DFT results

We ran r2SCAN+rVV10 on NiTe₂Se₂ [C2/m] and found that its Ni spin moment magnitude (with SOC) is 0.31 μB and its total spin moment M_spin with spin–orbit coupling (SOC) is 0.33 μB per formula unit.

When BiSnSc₄N [Cmcm] is calculated with DFT-r2SCAN, the Sc spin moment magnitude (with SOC) is 0.22 μB and the total spin moment M_spin with spin–orbit coupling (SOC) is 1.74 μB per formula unit.

When EuBa₂PoO₆ [C2/m] is calculated with DFT-r2SCAN, the Eu spin moment magnitude (with SOC) is 6.02 μB.

When Mn4Co3Pt [Pmmm] is calculated with DFT-r2SCAN, the Pt spin moment magnitude (with SOC) is 0.35 μB and the total spin moment M_spin with spin–orbit coupling (SOC) is 17.09 μB per formula unit.

When NpHBr₆ [C2/m] is calculated with r2SCAN+rVV10, the Np spin moment magnitude (with SOC) is 2.17 μB.

We ran DFT-r2SCAN on NpULi₂N₄ [I4̄m2] and found that its Np spin moment magnitude (with SOC) is 2.26 μB.

We ran r2SCAN+rVV10 on Bi₃CeS₆ [P2₁/m] and found that its Ce spin moment magnitude (with SOC) is 0.95 μB.

We ran r2SCAN+U on quadruple perovskite Cr₄Cu₃BiO₁₂ [Im3̄] and found that its Cr spin moment magnitude (with SOC) is 2.25 μB.